formula & system & theory & harmonic wavenumber of the band's lowest mode [cm-1] & harmonic wavenumber of the band's highest mode [cm-1] \\
\hline
otherwise hydrogen-covered silicon (110) face & band of the Si-H stretch of SiH2 bonded to two Si (2 modes per cell) at the reacting site before the step Si2H5* → SiH* + SiH4(g) (at two bonded surface atoms (Si-Si2H5 and Si-H)), cell covering 1.3 square nanometres & r²SCAN+rVV10 & 2186 & 2211 \\